Simulation summary

With HSEsol, we obtain for TiCuGeSi (P4/nmm) an electronic density of states near the Fermi level (within about 0.4 eV) of 0.373 states/eV per atom.
Calculations on As substituting for O (site 2 of 3) in Ba6O5F (C2/m) (1 in 15) with hybrid DFT (HSE06) yield an electronic density of states near the Fermi level (within about 0.4 eV) of 0.149 states/eV per atom.
Calculations on Ti$_4$VO$_8$ (C2/m) with DFT (r2SCAN) yield an electronic density of states near the Fermi level (within about 0.4 eV) of 0.383 states/eV per atom, a spin polarization near E$_F$ of 17.10 % and a largest on-site spin moment of 1.549 μB.
With r²SCAN+SOC, we obtain for Ti2Ag (I4/mmm) an electronic density of states near the Fermi level (within about 0.4 eV) of 0.733 states/eV per atom.
Calculations on FeSN (Pmn2$_1$) with DFT-PBEsol yield an electronic density of states near the Fermi level (within about 0.4 eV) of 0.360 states/eV per atom, a spin polarization near E$_F$ of -17.53 %, a Hill shear modulus of 171.5 GPa, a Young's modulus E in the Hill approximation of 414.1 GPa, a Γ-point frequency of the computational cell's topmost phonon branch of 711.6 cm⁻¹ and a largest on-site spin moment of 0.726 μB.
With r²SCAN-L, we obtain for a cadmium atom occupying a palladium lattice site (site 4 of 4) in Pd$_9$ZnBi$_2$ (P4/mmm) (with 11.1% cadmium) an electronic density of states near the Fermi level (within about 0.4 eV) of 0.471 states/eV per atom.
Calculations on ordered Zr$_2$Ge$_{0.5}$Si$_{0.5}$ (P4/mcc) with WC yield an electronic density of states near the Fermi level (within about 0.4 eV) of 0.608 states/eV per atom.
With hybrid DFT (HSE06), we obtain for a molybdenum atom occupying a tin lattice site in Cu$_3$Sn (P6$_3$/mmc) (substituted fraction x = 1/6) an electronic density of states near the Fermi level (within about 0.4 eV) of 0.285 states/eV per atom.